Formula	Space group	Case	Functional	Surface energy σ [J/m²]
Sr2Bi2O2S3	C2/m	(010) surface, slab thickness = 4.0 Å	PBEsol	0.46